formula  space group  method  remark  result
InAlB2N4  Pmm2  DFT (r2SCAN)  -  hole effective mass (harmonic mean over directions) 1.064 m₀
SrPbHf2S4O2  Imm2  DFT (PBEsol)  -  hole effective mass (harmonic mean over directions) 0.661 m₀; isotropic shear modulus μ (Hill approximation) 35.05 GPa; Young's modulus (Voigt–Reuss–Hill average) 91.66 GPa; maximum zone-centre phonon frequency ω_max of the modelled cell 727.0 1/cm; Poisson's ratio ν_H in the Hill approximation 0.307; v_L (polycrystal) 4.343 km/s
K3NbO4  Imm2  DFT (r2SCAN)  doubtful  hole effective mass (harmonic mean over directions) 3.693 m₀
monoclinic Ba2Ag5BiSe5S  Cm  DFT (PBEsol)  -  hole effective mass (harmonic mean over directions) 0.814 m₀; isotropic shear modulus μ (Hill approximation) 18.72 GPa; Young's modulus (Voigt–Reuss–Hill average) 50.30 GPa; maximum zone-centre phonon frequency ω_max of the modelled cell 232.2 1/cm; enthalpy of mixing ΔH_mix from the C2/m end members Ba2Ag5BiS6 and Ba2Ag5BiSe6 3.643 meV atom⁻¹; Poisson's ratio ν_H in the Hill approximation 0.344
rhombohedral Zn2ScGa3O8  R-3m  TASK  -  hole effective mass (harmonic mean over directions) 1.483 m₀
RbKAuAs  Amm2  DFT (r2SCAN)  doubtful  hole effective mass (harmonic mean over directions) 1.612 m₀
orthorhombic CsTlCu2Br4  I222  r2SCAN+SOC  -  hole effective mass (harmonic mean over directions) 2.674 m₀
cubic ordered Na0.5K0.5In0.5Ga0.5F3  F-43m  optB88-vdW  doubtful  hole effective mass (harmonic mean over directions) 1.664 m₀
monoclinic ScClI2  C2/m  vdW-DF3-opt1  -  hole effective mass (harmonic mean over directions) 0.754 m₀
trigonal TlZnRhI6  P312  DFT (PBEsol)  -  hole effective mass (harmonic mean over directions) 1.015 m₀; isotropic shear modulus μ (Hill approximation) 8.20 GPa; Young's modulus (Voigt–Reuss–Hill average) 21.49 GPa; single-crystal elastic constant C11 40.31 GPa; single-crystal elastic constant C12 19.52 GPa
tetragonal Tl2PtBr2Cl4  I4/mmm  DFT (r2SCAN)  -  hole effective mass (harmonic mean over directions) 1.141 m₀; maximum zone-centre phonon frequency ω_max of the modelled cell 332.8 1/cm
monoclinic ordered LiAlS1.5Se0.5  C2  DFT (r2SCAN)  doubtful  hole effective mass (harmonic mean over directions) 0.770 m₀
trigonal ZrSiC2  P3m1  SOGGA11  -  hole effective mass (harmonic mean over directions) 0.284 m₀; isotropic shear modulus μ (Hill approximation) 51.42 GPa; Young's modulus (Voigt–Reuss–Hill average) 140.0 GPa; single-crystal elastic constant C11 274.6 GPa; single-crystal elastic constant C12 104.6 GPa
Cs2Ag2TiSe4  C222  rMS-RPBEl  -  hole effective mass (harmonic mean over directions) 0.726 m₀
trigonal ordered In0.375Ga0.625Se0.625S0.375  P3m1  MGGAC  -  hole effective mass (harmonic mean over directions) 0.546 m₀
monoclinic Sn5GeS2Se2Te2  Cm  DFT (r2SCAN)  -  hole effective mass (harmonic mean over directions) 0.114 m₀; maximum zone-centre phonon frequency ω_max of the modelled cell 216.3 1/cm
trigonal Ba2BO3Cl  P-3m1  DFT (PBEsol)  -  hole effective mass (harmonic mean over directions) 1.621 m₀; isotropic shear modulus μ (Hill approximation) 23.12 GPa; Young's modulus (Voigt–Reuss–Hill average) 60.64 GPa; single-crystal elastic constant C11 108.7 GPa; single-crystal elastic constant C12 44.12 GPa; single-crystal elastic constant C13 28.31 GPa
Ba2V2O7  C2/m  r2SCAN+D3(BJ)  -  hole effective mass (harmonic mean over directions) 2.784 m₀; maximum zone-centre phonon frequency ω_max of the modelled cell 913.4 1/cm
rhombohedral CsLaIn2I6  R3  TASK  -  hole effective mass (harmonic mean over directions) 0.721 m₀
monoclinic La2Pb2SO3Cl2  Pm  DFT (PBEsol)  doubtful  hole effective mass (harmonic mean over directions) 4.545 m₀
rhombohedral BaSrNBr  R3m  LAK  doubtful  hole effective mass (harmonic mean over directions) 6.874 m₀
K6OTe2  P-3m1  DFT (PBEsol)  -  hole effective mass (harmonic mean over directions) 1.025 m₀; isotropic shear modulus μ (Hill approximation) 11.10 GPa; Young's modulus (Voigt–Reuss–Hill average) 27.59 GPa; single-crystal elastic constant C11 33.55 GPa; single-crystal elastic constant C12 8.64 GPa
cubic Cs2SrMnBr6  Fm-3m  MS0  -  hole effective mass (harmonic mean over directions) 1.053 m₀; maximum site-projected spin moment 4.555 Bohr magnetons
AlSc3O6  R3  r2SCAN+rVV10  doubtful  hole effective mass (harmonic mean over directions) 1.393 m₀
monoclinic Cu2HfSTe2  C2/m  DFT (PBEsol)  doubtful: the gap is so narrow that the bands may be inverted  hole effective mass (harmonic mean over directions) 0.250 m₀
Cd2SnSe3S  Cm  DFT (PBEsol)  -  hole effective mass (harmonic mean over directions) 0.312 m₀; isotropic shear modulus μ (Hill approximation) 12.79 GPa; Young's modulus (Voigt–Reuss–Hill average) 32.95 GPa; maximum zone-centre phonon frequency ω_max of the modelled cell 319.7 1/cm; enthalpy of mixing ΔH_mix from the I-42m end members Cd2SnSe4 and Cd2SnS4 1.216 meV atom⁻¹; Poisson's ratio ν_H in the Hill approximation 0.288
tetragonal KLi2VO4  I-42m  DFT (r2SCAN)  doubtful  hole effective mass (harmonic mean over directions) 2.908 m₀
trigonal Ba3Ga3Ge2SbO14  P321  DFT (PBEsol)  doubtful  hole effective mass (harmonic mean over directions) 5.045 m₀
monoclinic Hf2SnS6  C2/m  vdW-DF3-opt1  -  hole effective mass (harmonic mean over directions) 0.660 m₀
Cs3AuI2  I4/mmm  DFT-LDA  -  hole effective mass (harmonic mean over directions) 0.897 m₀; isotropic shear modulus μ (Hill approximation) 5.21 GPa; Young's modulus (Voigt–Reuss–Hill average) 13.78 GPa; single-crystal elastic constant C11 20.06 GPa; single-crystal elastic constant C12 16.52 GPa
orthorhombic CsBeCl3  Cmc2_1  PBEsol+D3(BJ)  -  hole effective mass (harmonic mean over directions) 2.273 m₀
orthorhombic Cs3PO2S2  Imm2  DFT (PBEsol)  -  hole effective mass (harmonic mean over directions) 1.456 m₀